[r²SCAN] rhombohedral LaBiO3 (R3c): energy above the ground-state hull = 83 meV per atom, crystal binding energy relative to isolated atoms = 5.40 eV per atom, ρ_calc = 7.68 g cm⁻³, ΔEf with SOC = -2.369 eV per atom